DFT results

r2SCAN-D4//ωB97X-D3(BJ) gives the vapor-phase elimination of atomic S from MoSCl to give MoCl (remark: not checked against measurements) a dissociation energy at 0 K of 4.52 eV.

r2SCAN-D4//ωB97X-D3(BJ) gives the gas-phase dissociation InH2(NEt2) → InH2 + NEt2 (remark: not checked against measurements) a dissociation energy at 0 K of 2.41 eV.

B2GP-PLYP-D3(BJ)//ωB97X-D3(BJ) predicts that the vapor-phase elimination of atomic Br from SnOBr to give SnO (remark: not checked against measurements) has a dissociation energy at 0 K of 1.14 eV.

CCSD(T)//ωB97X-D3(BJ) gives the vapor-phase elimination of atomic H from ZnH<sub>2</sub> to give ZnH (remark: not checked against measurements) a dissociation energy at 0 K of 3.38 eV.

ωB97M-V//ωB97X-D3(BJ) predicts that the vapor-phase elimination of atomic H from SiHBr to give SiBr (remark: not checked against measurements) has a dissociation energy at 0 K of 3.12 eV.

r2SCAN-D4//ωB97X-D3(BJ) predicts that the gas-phase dissociation ZnHEt → ZnH + C2H5 (remark: not checked against measurements) has a dissociation energy at 0 K of 2.61 eV.

B2GP-PLYP-D3(BJ)//ωB97X-D3(BJ) gives the gas-phase dissociation SeH(OMe) → SeH + OCH3 (remark: not checked against measurements) a dissociation energy at 0 K of 2.11 eV.

ωB97M-V//ωB97X-D3(BJ) predicts that the vapor-phase elimination of atomic Cl from WF<sub>5</sub>Cl to give WF<sub>5</sub> (remark: not checked against measurements) has a dissociation energy at 0 K of 3.11 eV.

ωB97M-V//ωB97X-D3(BJ) predicts that the vapor-phase elimination of atomic Cl from SnCl<sub>3</sub>(O<sub>2</sub>CH) to give SnCl<sub>2</sub>(O<sub>2</sub>CH) (remark: not checked against measurements) has a dissociation energy at 0 K of 3.50 eV.

r2SCAN-D4//ωB97X-D3(BJ) gives the gas-phase dissociation Si(nPr)(OMe)3 → Si(OMe)3 + nPr (remark: not checked against measurements) a dissociation energy at 0 K of 3.62 eV.

CCSD(T)//ωB97X-D3(BJ) predicts that the vapor-phase elimination of atomic F from PdF<sub>4</sub> to give PdF<sub>3</sub> (remark: not checked against measurements) has a dissociation energy at 0 K of 1.46 eV.

PBE0-D3(BJ)//ωB97X-D3(BJ) predicts that the gas-phase dissociation Zr(SiH3)(OMe)3 → Zr(SiH3)(OMe)2 + OCH3 (remark: not checked against measurements) has a dissociation energy at 0 K of 4.95 eV.

B2GP-PLYP-D3(BJ)//ωB97X-D3(BJ) predicts that CuCl(NH<sub>2</sub>)(g) dissociating to CuCl(g) and NH<sub>2</sub>(g) (remark: not checked against measurements; the double hybrid and the other functionals disagree) has a dissociation energy at 0 K of 1.50 eV.

B2GP-PLYP-D3(BJ)//ωB97X-D3(BJ) gives the gas-phase dissociation In(NHMe) → In + NHMe (remark: not checked against measurements) a dissociation energy at 0 K of 2.75 eV.

B2GP-PLYP-D3(BJ)//ωB97X-D3(BJ) gives the gas-phase dissociation Me2SO2 → CH3SO2CH2 + H (parent molecule: dimethyl sulfone) (remark: not checked against measurements) a dissociation energy at 0 K of 4.37 eV.

CCSD(T)//ωB97X-D3(BJ) predicts that the gas-phase dissociation InMe2(O2CH) → InMe(O2CH) + CH3 (remark: not checked against measurements) has a dissociation energy at 0 K of 2.80 eV.

ωB97M-V//ωB97X-D3(BJ) gives the gas-phase dissociation SiEtCl → SiEt + Cl (remark: not checked against measurements) a dissociation energy at 0 K of 4.64 eV.

PBE0-D3(BJ)//ωB97X-D3(BJ) gives the gas-phase dissociation SeMe(NHMe) → SeMe + NHMe (remark: not checked against measurements) a dissociation energy at 0 K of 2.16 eV.

r2SCAN-D4//ωB97X-D3(BJ) gives the gas-phase dissociation CuH(dmap) → Cu(dmap) + H (dmap: 1-dimethylamino-2-propoxo) (remark: not checked against measurements; the double hybrid and the other functionals disagree) a dissociation energy at 0 K of 2.68 eV.

ωB97M-V//ωB97X-D3(BJ) gives the gas-phase dissociation ZnEt(CF3) → Zn(CF3) + C2H5 (remark: not checked against measurements) a dissociation energy at 0 K of 2.91 eV.

PBE0-D3(BJ)//ωB97X-D3(BJ) predicts that Pt(OAc)<sub>2</sub>(g) dissociating to Pt(OAc)(g) and OAc(g) (remark: not checked against measurements) has a dissociation energy at 0 K of 4.66 eV.

CCSD(T)//ωB97X-D3(BJ) predicts that the vapor-phase elimination of atomic Cl from SF<sub>3</sub>Cl to give SF<sub>3</sub> (remark: not checked against measurements) has a dissociation energy at 0 K of 2.38 eV.

PBE0-D3(BJ)//ωB97X-D3(BJ) predicts that Rh(OAc)<sub>2</sub>(g) dissociating to Rh(OAc)(g) and OAc(g) (remark: not checked against measurements) has a dissociation energy at 0 K of 3.91 eV.

B2GP-PLYP-D3(BJ)//ωB97X-D3(BJ) gives the gas-phase dissociation Fe(acac)2 → Fe(acac) + acac (acac: acetylacetonato) (remark: not checked against measurements; a ground state's spin is unsure) a dissociation energy at 0 K of 4.95 eV.